First-principles data

## HfZrO₄ (No. 7), hafnium–oxygen divacancy, polar orthorhombic phase, Hf and Zr in alternate (001) planes, charge -3, spin 1/2, on the O site with 2 Hf and 1 Zr at a mean 2.11 Å, about C1 symmetry, nucleus: O with 1 Hf at 1.94 Å and 1 Zr at 1.99 Å, 3.07 Å from the atom with the most spin
HSE results
¹⁷O Fermi contact term: -9.43 MHz
axial component of the ¹⁷O hyperfine tensor, (A∥ − A_iso)/2: -1.38 MHz
nuclear quadrupole coupling constant of ¹⁷O: -0.88 MHz
quadrupole asymmetry parameter: 0.72
local spin population from Voronoi analysis: 0.036 electrons
net s-electron spin within the atom's projector augmented-wave sphere: 0.001 electrons

## monoclinic HfO2 (P21/c), La on Hf's site next to interstitial H, charge -1, spin 1/2, about C1 symmetry, nucleus: O with 4 Hf at 2.09 to 2.38 Å, 2.18 Å from the atom with the most spin
DD-PBE0 on HSE06 geometries results
remark: this charge is never the stable one
¹⁷O Fermi contact term: -0.28 MHz
axial component of the ¹⁷O hyperfine tensor, (A∥ − A_iso)/2: -5.98 MHz
nuclear quadrupole coupling constant of ¹⁷O: 0.95 MHz
local spin population from Voronoi analysis: 0.077 electrons

## rutile GeO₂, N on the O site, charge +2, spin 1/2, about C1 symmetry, nucleus: O with 3 Ge at 1.84 to 1.90 Å, 2.47 Å from the atom with the most spin
PBEsol on HSE06 geometries results
remark: this charge is never the stable one
¹⁷O Fermi contact term: 1.31 MHz
axial component of the ¹⁷O hyperfine tensor, (A∥ − A_iso)/2: -2.90 MHz
nuclear quadrupole coupling constant of ¹⁷O: 7.51 MHz
local spin population from Voronoi analysis: 0.017 electrons

## HfSiO₄ (No. 141), vacant Si site, charge 0, spin 1, about C1 symmetry, nucleus: O with 1 Si at 1.63 Å and 2 Hf at 2.15 to 2.23 Å, 3.28 Å from the atom with the most spin
HSE results
remark: a lower, rearranged state exists; the state is in doubt
¹⁷O Fermi contact term: -1.59 MHz
axial component of the ¹⁷O hyperfine tensor, (A∥ − A_iso)/2: -1.33 MHz
local spin population from Voronoi analysis: 0.012 electrons
integrated p spin density inside the atomic PAW sphere: 0.010 electrons